Computed values

Calculations on Ba5O4S (I4/m) with r2SCAN+rVV10 yield a density of 5.58 g/cm³ and a cohesive energy of 5.23 eV/atom.
In the lab, AlZr2 (phase not stated) shows a density of 5.654 g/cm³ (X-ray density). Calculations on AlZr₂ (Fddd, orthorhombic) with DFT (PBE) yield a density of 5.62 g/cm³, an energy above competing phases of 119 meV/atom, a cohesive energy of 5.53 eV/atom and a states at Fermi level of 0.96 per eV per atom.
With r2SCAN meta-GGA, we obtain for Au₂InK (Cmcm, orthorhombic) a density of 9.19 g/cm³, a cohesive energy of 2.82 eV/atom and a states at Fermi level of 0.235 per eV per atom.
Measurements on K2BaSnTe4 (cubic) find a density of 4.745 g/cm³ (single crystal, calculated from X-ray cell). Calculations on K2BaSnTe4 (I-42m) with r2SCAN+rVV10 yield a density of 4.77 g/cm³, an energy above competing phases of 2 meV/atom and a cohesive energy of 3.35 eV/atom.
Calculations on NiS₄Zr₂ (Pm, monoclinic) with r2SCAN meta-GGA yield a density of 4.51 g/cm³, an energy above competing phases of -22 meV/atom and a cohesive energy of 5.55 eV/atom.
With r2SCAN meta-GGA, we obtain for Cu₅Ni₂O₇ (P1̄, triclinic) a density of 6.67 g/cm³ and a cohesive energy of 4.31 eV/atom.
With r2SCAN meta-GGA, we obtain for Au₂NpSi₂ (I4/mmm, tetragonal) a density of 12.12 g/cm³, an energy above competing phases of -71 meV/atom, a cohesive energy of 4.63 eV/atom and a states at Fermi level of 0.26 per eV per atom.
With r2SCAN meta-GGA, we obtain for N₃Re₄V (P6̄m2, hexagonal) a density of 16.26 g/cm³, an energy above competing phases of 10 meV/atom, a cohesive energy of 6.55 eV/atom and a states at Fermi level of 0.29 per eV per atom.
With r2SCAN+rVV10, we obtain for Pb₃Sb₂SnTe₄ (R3̄m, rhombohedral) a density of 7.61 g/cm³, an energy above competing phases of 47 meV/atom and a cohesive energy of 3.14 eV/atom.
Calculations on Tl2YMgOF5 (I4mm) (no spin) with r2SCAN meta-GGA yield a density of 6.84 g/cm³ and a cohesive energy of 4.80 eV/atom.
Calculations on Br₅Tl₃Zn (I4/mcm, tetragonal) with r2SCAN+rVV10 yield a density of 6.48 g/cm³, an energy above competing phases of -5 meV/atom and a cohesive energy of 2.79 eV/atom.
Calculations on Co₂FeZn (Fm3̄m, cubic) with r2SCAN meta-GGA yield a density of 8.71 g/cm³, a cohesive energy of 3.95 eV/atom and a states at Fermi level of 0.897 per eV per atom.
Calculations on Cl₂InTl (Pnma, orthorhombic) with r2SCAN+rVV10 yield a density of 5.59 g/cm³, an energy above competing phases of 28 meV/atom and a cohesive energy of 3.01 eV/atom.
With r2SCAN+rVV10, we obtain for Cu₂MoTi₃Zr₂ (P4mm, tetragonal) a density of 6.81 g/cm³, a cohesive energy of 5.21 eV/atom and a states at Fermi level of 0.93 per eV per atom.
With r2SCAN+rVV10, we obtain for Ag₄NaP₂ (Cmmm, orthorhombic) a density of 6.88 g/cm³, an energy above competing phases of 63 meV/atom, a cohesive energy of 3.10 eV/atom and a states at Fermi level of 0.17 per eV per atom.
With DFT (PBE), we obtain for Ba2HgO (Cmme) a density of 5.52 g/cm³, a cohesive energy of 3.25 eV/atom and a states at Fermi level of 0.61 per eV per atom.
Calculations on Y2Mg4Ga2Si (Pmc21) with r2SCAN meta-GGA yield a density of 3.80 g/cm³, a cohesive energy of 3.27 eV/atom and a states at Fermi level of 0.17 per eV per atom.
Calculations on cesium nickel bromide (P6₃/mmc, hexagonal) with DFT (PBE) yield a density of 4.39 g/cm³, an energy above competing phases of -23 meV/atom and a cohesive energy of 2.91 eV/atom.
Calculations on CaCoO₂ (Fd3̄m, cubic) with r2SCAN+U yield a density of 4.73 g/cm³ and an energy above competing phases of 53 meV/atom.
In the lab, BiVO4 (pucherite, Pbcn) shows a density of 6.57 g/cm³. Calculations on bismuth vanadate (P2₁/m, monoclinic) with r2SCAN meta-GGA yield a density of 5.95 g/cm³ and a cohesive energy of 5.15 eV/atom.
In experiments on BPO4 (high-cristobalite type, I-4), the density is 2.802 g/cm³ (X-ray density). Calculations on boron phosphate (Cc, monoclinic) with DFT (PBE) yield a density of 2.61 g/cm³, an energy above competing phases of 8 meV/atom and a cohesive energy of 5.98 eV/atom.
With r2SCAN+U, we obtain for Cr₃F₉K₂ (P1, triclinic) a density of 3.37 g/cm³ and an energy above competing phases of 24 meV/atom.
Calculations on MgOs₂Si₂ (I4/mmm, tetragonal) with r2SCAN+rVV10 yield a density of 9.69 g/cm³, an energy above competing phases of 32 meV/atom and a states at Fermi level of 0.27 per eV per atom.
With r2SCAN meta-GGA, we obtain for BCr₃P₂V₃ (P6̄2m, hexagonal) a density of 6.35 g/cm³, an energy above competing phases of 38 meV/atom, a cohesive energy of 4.78 eV/atom and a states at Fermi level of 0.33 per eV per atom.
Calculations on CeNb₃O₉ (Ima2, orthorhombic) with r2SCAN+U yield a density of 5.12 g/cm³ and an energy above competing phases of 47 meV/atom.
Calculations on CaGa₄Mn₆Sn₂ (Amm2, orthorhombic) with r2SCAN meta-GGA yield a density of 6.59 g/cm³, an energy above competing phases of 58 meV/atom, a cohesive energy of 3.25 eV/atom and a states at Fermi level of 0.42 per eV per atom.
With r2SCAN meta-GGA, we obtain for CoCrH₂O₄ (Pmc2₁, orthorhombic) a density of 4.39 g/cm³, an energy above competing phases of 28 meV/atom and a cohesive energy of 4.59 eV/atom.
Calculations on KMoSe₂ (Cmmm, orthorhombic) with r2SCAN meta-GGA yield a density of 4.49 g/cm³, an energy above competing phases of 127 meV/atom, a cohesive energy of 3.71 eV/atom and a states at Fermi level of 0.09 per eV per atom.
With r2SCAN meta-GGA, we obtain for Tl2CuF4 (Cmce) a density of 7.68 g/cm³, an energy above competing phases of -9 meV/atom and a cohesive energy of 3.56 eV/atom.
With r2SCAN+rVV10, we obtain for HgO₂Tl₂ (C2/m, monoclinic) a density of 9.20 g/cm³, an energy above competing phases of 34 meV/atom and a cohesive energy of 2.81 eV/atom.
With r2SCAN+U, we obtain for F₄Na₂V (Pbam, orthorhombic) a density of 3.33 g/cm³ and an energy above competing phases of -2 meV/atom.
When Zr3N4 (I-43d) is measured, the density is 7.15 g/cm³ (cubic (c-Zr3N4)). Calculations on c-zirconium(IV) nitride with r2SCAN meta-GGA yield a density of 7.04 g/cm³, an energy above competing phases of 61 meV/atom and a cohesive energy of 6.92 eV/atom.